InGaZnO4 in a low-density amorphous state at 5.24 g/cm³, O atom (bonded to 2 In and 2 Zn at 1.92 to 2.42 Å), defect-free, melt-quenched sample 1 by r2SCAN (remark: such values missed their lab check; a learned potential made the glass) → ¹⁷O quadrupole coupling C_Q (eQV_zz/h) -3.23 MHz, quadrupole asymmetry parameter η 0.86